compound & space group & case & functional & remark & result \\
\hline
a 3-atom Ti cluster on hydroxylated monoclinic HfO2(-111), with 2.3 terminal OH and 2.3 bridging OH per nm² & - & lowest form found, including any reaction with the surface & GGA-PBEsol & the same calculation in r2SCAN+rVV10 missed its lab check; may include a change of the surface itself; it reacts with the surface, and a lower structure may well be missing & binding energy per atom relative to isolated adatoms (positive = bound) 2.05 eV \\
amorphous In-Ga-Zn oxide (In:Ga:Zn = 2:3:1) & - & Ga atom (bonded to 4 O at 1.82 to 1.85 Å), defect-free, quenched sample 5 & r²SCAN with semicore states & such values missed their lab check; a learned potential made the glass & nuclear quadrupole coupling constant C_Q of ⁷¹Ga 12.0 MHz \\
V_N–H complex near the Si(001)/Si₃N₄ interface & - & 0.3 Å into the a-Si₃N₄ from interface 1 & HSE06 & one site in one model; the defect moves or rebonds away from this site; includes a wider rearrangement of the stack; its depth differs with its charge; not checked against measurements & hydrogen binding energy relative to the interstitial 4.3 Å inside amorphous Si₃N₄, with the Fermi level at the silicon conduction band minimum (positive if bound) 0.01 eV \\
HF₂⁻ attack on a Si(OH)₃-OSiH₃ cluster representing SiO₂ with Si–O bond rupture in aqueous medium & - & 6 additional explicit water molecules, 1 M etchant, associative mechanism & LC-ωPBE-D3(BJ)/SMD//B3LYP-D4 & this method missed its lab check & Gibbs free energy of the reactant complex relative to the separated reactants at 25 °C 7.7 kJ mol⁻¹; first transition-state free energy referenced to the reactants at infinite separation (silicon–fluorine bond formation, 25 °C) 58.1 kJ mol⁻¹; Gibbs free energy of the intermediate (adduct) relative to the separated reactants at 25 °C 33.8 kJ mol⁻¹; ΔG_TS2 (Si-O breaking + H transfer, T = 25 °C, relative to the free reactants) 53.6 kJ mol⁻¹; G_rel of the product complex (25 °C, reference: infinitely separated reactants) 18.5 kJ mol⁻¹ \\
bare ruthenium (0001) substrate & - & band of the symmetric stretch of H bonded to Ru and Si (mixed with the antisymmetric stretch of H bonded to Ru and Si; 2 modes per cell) at the reacting site after the step SiH3(NiPr2) → SiH3* + NiPr2*, in-plane cell area of 1.0 nm² & rev-vdW-DF2 & such values missed their lab check in r2SCAN+rVV10; the product may have lower forms & intensity-weighted mean harmonic frequency 1673 cm-1 \\
rutile SnO2 & P42/mnm & N on O's site, net spin 1 μB at charge +4 and 2 μB at charge +3, in a metastable form at charge +3 & HSE06 & it has rearranged away from the named sites; the same atoms are lower as another defect; one charge is never the lowest (negative U); such energies were too low in their lab check & vertical optical transition energy for electron ionization at q = +3 1.43 eV; vertical luminescence energy for valence-band hole capture, initial defect charge +3 1.43 eV \\
amorphous Ga-Zn mixed oxide with a molar Ga-to-Zn ratio of 1:1 & - & O atom (bonded to 2 Ga and 1 Zn; to 2 Ga and 2 Zn without the defect; 3.25 Å from the defect) at an O vacancy (charge 0; the missing O was bonded to 4 Zn; nearest metals Zn at 1.8 Å, Zn at 1.8 Å, Zn at 1.9 Å, Zn at 3.0 Å and Ga at 3.3 Å) & r²SCAN & not checked against measurements; a learned potential made the glass; with the core hole its sign may differ & O 1s BE shift (initial state only) vs. mean O BE of the defect-free film -0.47 eV; initial-state O 1s core-level binding energy shift relative to the same atom in the defect-free structure -0.36 eV \\
MoSi2 & I4/mmm & cleavage through a sheet of Ti on Mo sites in the (001) plane, C11b structure, 2.44 Ti per nm² or 1 per 4 primitive cells of the plane, neutral cell, cut between atomic planes 1.33 Å apart, with Si outermost on both sides & r²SCAN+rVV10 on r²SCAN geometries & not checked against measurements & change in relaxed ideal work of fracture per Ti atom (energy at the new surface minus that in the bulk, negative if embrittling) -0.90 eV; relative shift of the relaxed separation work from the pure-crystal value -6.5 %; energy per unit cross-sectional area to cleave into two relaxed surfaces 5.12 J m-2 \\
initially bare α-quartz SiO2(0001), closed by siloxane bridges, after replacing 4.9 O per nm² by S & - & surface area of 1.44 nm² per cell & r²SCAN+rVV10 & - & mean net atomic charge (Bader) of added S with 2 Si neighbours -1.40 e; average S–Si bond length of added S bonded to 2 Si 2.137 Å \\
otherwise H-covered 4H-SiC(000-1) with bilayer steps & - & reaction SiH2Cl* + H* → SiH2* + HCl(g) (elimination from an adsorbed fragment; the group's Cl leaves with the other site's H, and its Si atom bonds to that site) at an atom of a step's edge and a top atom bonded to it (Si-SiH2Cl and C-H), 2.62 nm² cell & transition-state theory on rev-vdW-DF2//r²SCAN+rVV10 & not checked against measurements; the products lie above the transition state & log10[k(1100 °C)/s⁻¹] 3.0; log10[k(1350 °C)/s⁻¹] 4.5; log10[k(1600 °C)/s⁻¹] 5.6 \\
HfF4(100) with one added HfF4 unit & - & reaction Hf(HCOO)2* + 2 F* → HfF2(HCOO)2(g) at the added Hf atom (originally bonded to 6 F), 1.52 nm² cell & r²SCAN+rVV10 & not checked against measurements & E_des of the etch product 3.55 eV \\
cubic Sc₂O₃ & Ia-3 & Ti substituting for Sc next to a Sc monovacancy, lowest-energy state along the hop path & GGA-PBEsol & a rival form or path lies close; not checked against measurements & relaxation volume of the defect with charge -2, electron chemical potential at the VBM 1.9 Å3; defect relaxation volume in charge state -2 at E_F = E_CBM -0.1 Å3 \\
first saddle point on the reaction path for Ge–O bond rupture by H₃PO₄ in water-solvated Ge(OGeH₃)₂(OH)-OGeH₃ (cluster model for GeO₂) & - & 3 further explicit waters, etchant at 1 mol/L, associative path; at this point: Ge-O forms & B3LYP-D4/C-PCM & - & germanium–oxygen separation along the bond to the leaving group 1.799 Å; magnitude of the imaginary frequency ν‡ 65 cm-1; internuclear distance of the nascent Ge–O bond 2.426 Å; ∠(incoming group···central atom–leaving group) 81 deg \\
Pt-for-Zr substitution in amorphous Zr₄₁Si₁₁N₄₈ & - & avg. over sites & PBEsol on r²SCAN geometries & not checked against measurements; a learned potential made the glass & substitution energy relative to bulk Pt and bulk Zr 3.12 eV \\
the gas-phase abstraction WO2Cl2 + GeH3 → WO2Cl + GeH3Cl & - & - & transition-state theory with Eckart tunneling on CCSD(T)//ωB97X-D3(BJ) & not checked against measurements; strong spin-orbit coupling is left out; its basis overbinds saddles with such heavy atoms, so the barrier is probably too low & log10 of the high-pressure-limit rate constant (cm³ molecule⁻¹ s⁻¹) at 100 °C -16.6; log10 of the high-pressure-limit rate constant (cm³ molecule⁻¹ s⁻¹) at 200 °C -16.0; log10 of the high-pressure-limit rate constant (cm³ molecule⁻¹ s⁻¹) at 300 °C -15.5; log10 of the high-pressure-limit rate constant (cm³ molecule⁻¹ s⁻¹) at 400 °C -15.2 \\
bulk GaP (F-43m) in which Se substitutes for 6.25% of the P (N_Se = 1.5×10²¹ cm⁻³) & - & periodically doped with neutral impurities, r2SCAN cell parameters from before doping, excluding SOC & HSE06 on r²SCAN geometries & not checked against measurements & root-mean-square matrix element for electron scattering by dopants, multiplied by the cell volume, at wavevector transfer 1.15 Å⁻¹ and 0.03 eV from the band edge 93 eV Å³ \\
C & Fd-3m & Sc on C's site, net spin 0 μB at charge +1 and 1 μB at charge 0 & r²SCAN & the spin is unsure; may be a broken-symmetry spin state; such energies were too low in their lab check & vertical luminescence energy for conduction-band electron capture, initial defect charge +1 3.84 eV; vertical optical transition energy for electron ionization at q = 0 4.11 eV; vertical luminescence energy for valence-band hole capture, initial defect charge 0 0.25 eV; E_abs for hole photoemission to the valence band from q = +1 (vertical) 0.52 eV \\
Be-doped Σ5 (210)[001] symmetric tilt grain boundary of bcc Mo & - & A = 0.89 nm² per solute & RPBE & the same calculation in r2SCAN missed its lab check & lowest segregation energy, referenced to a substitutional site in bulk Mo (negative values favour segregation) -1.45 eV \\
GaN (wurtzite), Li content 8.33% and Si content 16.7% of cation sites & - & zero stress, one Ga₃₆Si₈Li₄N₄₈ SQS supercell, best unconstrained minimum-energy path found for switching 48 f.u. & GGA-PBEsol & not checked against measurements & ferroelectric switching barrier 117.9 meV per formula unit \\
tetragonal (P42/nmc) HfO2 with Gd on 12.5% of the cation sites and compensating vacancies on 3.12% of the O sites & - & clamped to the polar phase's (001) plane at -2% biaxial strain, in its own lowest orientation, one quasi-random Hf28Gd4O62 cell & r²SCAN+rVV10 & the tetragonal cell is distorted, and is tetragonal only on average & mean bond distance of Gd to its bonded neighbours 2.349 Å \\
Ge & - & substitutional Bi dopant next to a substitutional S dopant, at the measured lattice, charge 0, spin 1/2, about Cs symmetry, nucleus: S with 3 Ge at 2.31 to 2.67 Å, part of the defect, 2.67 Å from the atom with the most spin & HSE06 & this charge is never the stable one; sensitive to the k-mesh & ³³S quadrupolar coupling constant C_Q 22.9 MHz; electric field gradient asymmetry parameter 0.71; ∫(ρ↑ − ρ↓) dV over the atom's Voronoi cell 0.128 electrons; s-orbital spin population in the atom's PAW sphere 0.018 electrons; p contribution to the site's PAW-sphere spin magnetisation 0.065 electrons; d-projected spin magnetization within the atom's PAW sphere 0.005 electrons \\
MgCp2 adsorbed on bare Ir(111) & - & coverage 0.98 per nm², reacted: split into MgC5H5 (on Ir) and C5H5 (on Ir), 5 Mg-C bonds opened & rev-vdW-DF2 & the same calculation in r2SCAN+rVV10 missed its lab check; other products may be lower & reactive adsorption energy from the gas (negative if exothermic) -3.45 eV \\
bare Ta(110) slab & - & surface Ta atom (bonded to 10 Ta, and to 2 C and Mg of the adsorbate; 0.3 Å above the adsorbate-free surface's top heavy atom; one of 3 alike) beside reacted MgCp2 (split into C10H8Mg (on Ta) and 2 × H (on Ta)), areal coverage of 0.81 per square nanometer & r²SCAN+rVV10 & other products may be lower & minimum Ta–Ta bond length 2.82 Å; longest Ta–Ta bond 3.47 Å; distance from Ta to the nearest C atom of the adsorbate 2.33 Å; largest Ta(surface)–C(adsorbate) bond distance 2.58 Å; bond length between surface Ta and adsorbate Mg 3.47 Å \\
W & Im-3m & ordered alloy formed by replacing 1 out of every 16 W atoms with In, charge-neutral W₁₅In cell with Pm-3m symmetry, uniaxial tensile loading along [100], all other stress components relaxed to zero & RPBE & not checked against measurements; earlier instabilities weren't tested & tensile σ_ideal (first true-stress peak) 20.4 GPa; engineering strain at the peak of the tensile stress–strain curve 16.4 %; ideal tensile strength change (σ_alloy − σ_host)/σ_host -25.6 % \\